Simulation summary

ZrTaNi [Pnma] was studied in r2SCAN, where its formation enthalpy equals -0.17 eV atom⁻¹.